First-principles data

r2SCAN+rVV10 run on a shorted capacitor of tetragonal (P4mm) PbTiO3 (001) between TiN(001) electrodes, 17 cation planes thick, ending in TiO2, rock-salt TiN strained to fit the film, abrupt single-domain model (remark: not checked against measurements; the electrode is strained by up to 8.1%) finished: relative change in out-of-plane lattice spacing from bulk to film center at the same in-plane lattice = -1.5 %
r2SCAN+rVV10 run on wurtzite ZnO(0001) capacitor with short-circuited Pt(111) electrodes, 8 cation layers, fcc platinum pseudomorphic to the film, single ferroelectric domain, abrupt junctions (remark: not checked against measurements) finished: relative change in out-of-plane lattice spacing from bulk to film center at the same in-plane lattice = 0.2 %, bulk ⟨Δz⟩ (mean out-of-plane polar cation–anion offset) = 0.63 Å
r2SCAN+rVV10 run on a shorted capacitor of wurtzite ZnO (0001) between N-ended NbN(111) electrodes, 8 cation planes thick, rock-salt NbN strained to fit the film, abrupt single-domain model (remark: not checked against measurements; an electrode reconstructed) finished: relative change in out-of-plane lattice spacing from bulk to film center at the same in-plane lattice = 0.0 %
r2SCAN+rVV10 run on WZ GaN(0001) between Zr-terminated ZrB2(0001) plates with no voltage across them, 8 cation layers thick, AlB2-type ZrB2 strained to match the film, abrupt interfaces, single domain (remark: not checked against measurements) finished: relative change in out-of-plane lattice spacing from bulk to film center at the same in-plane lattice = 0.1 %, bulk ⟨Δz⟩ (mean out-of-plane polar cation–anion offset) = 0.64 Å
r2SCAN+rVV10 run on short-circuited TaN(111)/wz-GaN(0001)/TaN(111) heterostructure with each electrode terminated by its Ta plane, single-domain model, film thickness of 8 cation planes, TaN (rock salt) epitaxially strained to the film (remark: not checked against measurements; an interface reacted) finished: relative change in out-of-plane lattice spacing from bulk to film center at the same in-plane lattice = -0.2 %
r2SCAN+rVV10 run on a shorted capacitor of tetragonal (P4mm) PbZr0.5Ti0.5O3 (001) between Al(001) electrodes, 17 cation planes thick, ending in (Zr,Ti)O2, ordered alloy, fcc Al strained to fit the film, abrupt single-domain model (remark: not checked against measurements) finished: relative change in out-of-plane lattice spacing from bulk to film center at the same in-plane lattice = 0.7 %, bulk ⟨Δz⟩ (mean out-of-plane polar cation–anion offset) = 0.42 Å
r2SCAN+rVV10 run on tetragonal-phase (P4mm) BaTiO3(001) with SrO-terminated SrRuO3(001) top and bottom contacts shorted together, TiO2-terminated film of 17 cation planes under -3% biaxial strain, cubic perovskite SrRuO3 electrodes coherently strained to the film, sharp interfaces, monodomain (remark: not checked against measurements) finished: relative change in out-of-plane lattice spacing from bulk to film center at the same in-plane lattice = -1.4 %, bulk ⟨Δz⟩ (mean out-of-plane polar cation–anion offset) = 0.24 Å
r2SCAN+rVV10 run on tetragonal-phase (P4mm) BaTiO3(001) with IrO2-terminated SrIrO3(001) top and bottom contacts shorted together, 17 cation layers, BaO-terminated, cubic perovskite SrIrO3 strained to match the film, abrupt interfaces, single domain (remark: not checked against measurements) finished: relative change in out-of-plane lattice spacing from bulk to film center at the same in-plane lattice = -1.2 %, bulk ⟨Δz⟩ (mean out-of-plane polar cation–anion offset) = 0.14 Å
r2SCAN+rVV10 run on metal-ferroelectric-metal stack of (001)-oriented P4mm KNbO3 and Ir(001) electrodes at zero bias, 17 cation planes thick, ending in KO, fcc Ir strained to fit the film, abrupt single-domain model (remark: not checked against measurements) finished: relative change in out-of-plane lattice spacing from bulk to film center at the same in-plane lattice = -0.5 %, bulk ⟨Δz⟩ (mean out-of-plane polar cation–anion offset) = 0.14 Å
r2SCAN+rVV10 run on wurtzite GaN(0001) sandwiched between short-circuited Ti(0001) electrodes, 8 cation planes thick, hcp Ti strained to fit the film, single domain (remark: not checked against measurements; an electrode reconstructed; an interface reacted) finished: relative change in out-of-plane lattice spacing from bulk to film center at the same in-plane lattice = 0.1 %
r2SCAN+rVV10 run on zero-bias (short-circuit) wurtzite Al0.67Sc0.33N(0001) capacitor with two SrO-terminated SrNbO3(001) contacts, 8 cation planes thick, ordered alloy with zigzag chains of the rarer cation, cubic perovskite SrNbO3 strained to fit the film, abrupt single-domain model (remark: not checked against measurements; an electrode reconstructed) finished: relative change in out-of-plane lattice spacing from bulk to film center at the same in-plane lattice = -2.2 %
r2SCAN+rVV10 run on wurtzite ZnO(0001) capacitor with short-circuited Au(111) electrodes, 8 cation layers, fcc gold pseudomorphic to the film, single ferroelectric domain, abrupt junctions (remark: not checked against measurements; an electrode reconstructed) finished: relative change in out-of-plane lattice spacing from bulk to film center at the same in-plane lattice = -0.4 %
r2SCAN+rVV10 run on KNbO3(001) thin-film capacitor (polar tetragonal P4mm phase) with TiC(001) electrodes at zero bias (short circuit), 17 cation planes thick, ending in KO, rock-salt TiC strained to fit the film, abrupt single-domain model (remark: not checked against measurements; the electrode is strained by up to 8.1%) finished: relative change in out-of-plane lattice spacing from bulk to film center at the same in-plane lattice = -1.3 %
r2SCAN+rVV10 run on a shorted capacitor of wurtzite GaN (0001) between Si-ended NiSi2(111) electrodes, 8 cation planes thick, fluorite-type NiSi2 strained to fit the film, abrupt single-domain model (remark: not checked against measurements) finished: relative change in out-of-plane lattice spacing from bulk to film center at the same in-plane lattice = 0.0 %, bulk ⟨Δz⟩ (mean out-of-plane polar cation–anion offset) = 0.64 Å
r2SCAN+rVV10 run on RhAl(001)/KNbO3(001)/RhAl(001) capacitor (P4mm film, Rh-terminated electrodes) under short-circuit boundary conditions, 17 cation layers, KO-terminated, CsCl-type RhAl strained to match the film, abrupt interfaces, single domain (remark: not checked against measurements; the electrode is strained by up to 5.6%) finished: relative change in out-of-plane lattice spacing from bulk to film center at the same in-plane lattice = -1.0 %
r2SCAN+rVV10 run on orthorhombic (Pca2_1) ZrO2(001) ferroelectric capacitor with Hf-terminated HfN(111) electrodes at zero bias, monodomain film of 8 cation layers, rocksalt HfN electrodes strained to the film lattice, sharp interfaces, P relative to cubic fluorite (remark: not checked against measurements) finished: relative change in out-of-plane lattice spacing from bulk to film center at the same in-plane lattice = 0.3 %, bulk ⟨Δz⟩ (mean out-of-plane polar cation–anion offset) = 0.29 Å
r2SCAN+rVV10 run on short-circuited TiN(111)/wz-GaN(0001)/TiN(111) heterostructure with each electrode terminated by its Ti plane, monodomain ferroelectric 8 cation layers thick, rocksalt-structured TiN strained to be commensurate with it, sharp interfaces (remark: not checked against measurements; the electrode is strained by up to 6.6%) finished: relative change in out-of-plane lattice spacing from bulk to film center at the same in-plane lattice = -0.1 %
r2SCAN+rVV10 run on NiAl(001)/BaTiO3(001)/NiAl(001) capacitor (P4mm film, Ni-terminated electrodes) under short-circuit boundary conditions, 17 cation layers, TiO2-terminated, CsCl-type NiAl strained to match the film, abrupt interfaces, single domain (remark: not checked against measurements) finished: relative change in out-of-plane lattice spacing from bulk to film center at the same in-plane lattice = -0.7 %, bulk ⟨Δz⟩ (mean out-of-plane polar cation–anion offset) = 0.14 Å
r2SCAN+rVV10 run on short-circuited ZrN(111)/wz-GaN(0001)/ZrN(111) heterostructure with each electrode terminated by its N plane, monodomain ferroelectric 8 cation layers thick, rocksalt-structured ZrN strained to be commensurate with it, sharp interfaces (remark: not checked against measurements) finished: relative change in out-of-plane lattice spacing from bulk to film center at the same in-plane lattice = -0.1 %, bulk ⟨Δz⟩ (mean out-of-plane polar cation–anion offset) = 0.64 Å
r2SCAN+rVV10 run on tetragonal-phase (P4mm) PbTiO3(001) with SrO-terminated SrRuO3(001) top and bottom contacts shorted together, 17 cation planes thick, ending in TiO2, cubic perovskite SrRuO3 strained to fit the film, abrupt single-domain model, with Sn in place of all the outermost cations at its top interface, polarized away from the top interface (remark: not checked against measurements) finished: relative change in out-of-plane lattice spacing from bulk to film center at the same in-plane lattice = -3.4 %, bulk ⟨Δz⟩ (mean out-of-plane polar cation–anion offset) = 0.41 Å
r2SCAN+rVV10 run on a shorted capacitor of wurtzite Al0.67Sc0.33N (0001) between Ta-ended TaC(111) electrodes, 8 cation planes thick, ordered alloy with zigzag chains of the rarer cation, rock-salt TaC strained to fit the film, abrupt single-domain model (remark: not checked against measurements) finished: relative change in out-of-plane lattice spacing from bulk to film center at the same in-plane lattice = -0.9 %, bulk ⟨Δz⟩ (mean out-of-plane polar cation–anion offset) = 0.50 Å